Calculated properties

[PBE] W2Rh3Co3 (space group #38): DOS near E_F (about ±0.2 eV) = 0.624 states/eV per atom, spin polarization ratio near the Fermi energy = -10.06 %, maximum local spin moment = 0.627 Bohr magnetons
[PBEsol] Ta2Nb2WC5 (space group #166), -1% (0001) biaxial strain (remark: doubtful: the k-mesh, or the interpolation on it, may be too coarse): DOS near E_F (about ±0.2 eV) = 0.356 states/eV per atom
[PBEsol] PtNi3GeSi3 (space group #6): DOS near E_F (about ±0.2 eV) = 0.331 states/eV per atom
[PBEsol] InW3 (space group #225): DOS near E_F (about ±0.2 eV) = 0.781 states/eV per atom, average band velocity magnitude at E_F = 4.036 10⁵ m/s, shear modulus (VRH average) = 46.73 GPa, Hill Young's modulus E_H = 132.0 GPa, stiffness matrix element C11 = 256.4 GPa, stiffness matrix element C12 = 249.0 GPa
[PBEsol] Ti3Mn3Sn2 (space group #187), +1% axial strain in the [0001] direction (remark: doubtful): DOS near E_F (about ±0.2 eV) = 1.331 states/eV per atom, spin polarization ratio near the Fermi energy = -21.25 %, maximum local spin moment = 2.595 Bohr magnetons
[rev-vdW-DF2] Ge2SbGaTe5 (space group P3m1): DOS near E_F (about ±0.2 eV) = 0.300 states/eV per atom
[PBE] LiAuSn (space group #194): DOS near E_F (about ±0.2 eV) = 0.279 states/eV per atom
[PBE] MgTiHg6 (space group #187): DOS near E_F (about ±0.2 eV) = 0.660 states/eV per atom
[PBE] Ni4MnCu3 (space group I4/mmm): DOS near E_F (about ±0.2 eV) = 0.942 states/eV per atom, spin polarization ratio near the Fermi energy = -26.61 %, maximum local spin moment = 3.329 Bohr magnetons
[rSCAN] rock-salt LaS (space group Fm-3m), at 4.5 GPa: DOS near E_F (about ±0.2 eV) = 0.442 states/eV per atom, average band velocity magnitude at E_F = 8.928 10⁵ m/s
[optB88-vdW] VCoB2 (space group I-4m2), at 2.5 GPa: DOS near E_F (about ±0.2 eV) = 0.497 states/eV per atom
[rSCAN] GeSiCSn (space group #31), +3% axial strain in the [100] direction: DOS near E_F (about ±0.2 eV) = 0.250 states/eV per atom
[LDA] manganese aluminum (space group #221), applied [110]–[001] shear of +4.5%: DOS near E_F (about ±0.2 eV) = 1.040 states/eV per atom, average band velocity magnitude at E_F = 2.732 10⁵ m/s, spin polarization ratio near the Fermi energy = -80.90 %, maximum local spin moment = 1.692 Bohr magnetons, energy difference ΔE with respect to the unstrained lattice = 9.524 meV/atom, shear stress τ = 5.736 GPa; vs measured: unstrained MnAl (τ, P4/mmm): ordered moment = 1.94 μB (for Mn)
[r2SCAN] BePbAs2 (space group #160), -3.6% axial strain in the [11-20] direction: DOS near E_F (about ±0.2 eV) = 0.108 states/eV per atom
[LDA (VWN)] CdMgO2 (space group #129): DOS near E_F (about ±0.2 eV) = 0.119 states/eV per atom
[PBE] CuMnTe2 (space group R-3m): DOS near E_F (about ±0.2 eV) = 0.320 states/eV per atom, average band velocity magnitude at E_F = 7.162 10⁵ m/s, spin polarization ratio near the Fermi energy = 61.81 %, maximum local spin moment = 3.903 Bohr magnetons
[PBE] Ni2GaBi (space group #26), +2.4% axial strain in the [001] direction: DOS near E_F (about ±0.2 eV) = 0.358 states/eV per atom
[LDA] PbGeNAs (space group #156), at the lattice parameters of PbTiNAs: DOS near E_F (about ±0.2 eV) = 0.297 states/eV per atom, average band velocity magnitude at E_F = 9.772 10⁵ m/s
[PBEsol] Mn3Co3Pt2 (space group #99), -2% (001) biaxial strain (remark: not the ground state): DOS near E_F (about ±0.2 eV) = 1.117 states/eV per atom, spin polarization ratio near the Fermi energy = -22.20 %, maximum local spin moment = 3.285 Bohr magnetons
[PBEsol] PbSiGe2 (space group #156): DOS near E_F (about ±0.2 eV) = 0.204 states/eV per atom
[vdW-DF-cx] ZrNi4Zn (space group #216), +0.8% (110) biaxial strain: DOS near E_F (about ±0.2 eV) = 0.627 states/eV per atom, energy difference ΔE with respect to the unstrained lattice = 1.789 meV/atom, ⟨σ_∥⟩ (tension positive) = 2.719 GPa
[LDA] CuZn2GaSe4 (space group #160): DOS near E_F (about ±0.2 eV) = 0.225 states/eV per atom
[LDA] Ga2PSb (space group #123), at the lattice parameters of In2PSb: DOS near E_F (about ±0.2 eV) = 0.655 states/eV per atom, average band velocity magnitude at E_F = 7.366 10⁵ m/s
[SCAN] Nb6AlSb (space group #200), +0.5% axial strain in the [111] direction: DOS near E_F (about ±0.2 eV) = 1.316 states/eV per atom
[r2SCAN] RuCu3 (space group #187): DOS near E_F (about ±0.2 eV) = 0.697 states/eV per atom, average band velocity magnitude at E_F = 4.757 10⁵ m/s
[PBEsol] AuScZn2 (space group #225): DOS near E_F (about ±0.2 eV) = 0.302 states/eV per atom, average band velocity magnitude at E_F = 6.486 10⁵ m/s
[LDA] NbCoSi (space group P-62m), +3.38% shear strain between [0001] and [1-100]: DOS near E_F (about ±0.2 eV) = 0.839 states/eV per atom, energy difference ΔE with respect to the unstrained lattice = 7.163 meV/atom, shear stress τ = 5.293 GPa
[PBE] EuNi2As2 (space group I4/mmm), +1.6% biaxial strain in the (001) plane (remark: doubtful): DOS near E_F (about ±0.2 eV) = 0.967 states/eV per atom, spin polarization ratio near the Fermi energy = 50.05 %
[PBEsol] ScGa2AlN4 (space group Cmmm), on the lattice of ScIn2AlN4 (remark: doubtful): DOS near E_F (about ±0.2 eV) = 0.046 states/eV per atom
[PBE] CsCuI3 (space group #194): DOS near E_F (about ±0.2 eV) = 0.912 states/eV per atom
[optB88-vdW] TiSnSe4 (space group #10), -1% (100) biaxial strain: DOS near E_F (about ±0.2 eV) = 0.302 states/eV per atom
[PBEsol] ZnCdSi (space group #69): DOS near E_F (about ±0.2 eV) = 0.432 states/eV per atom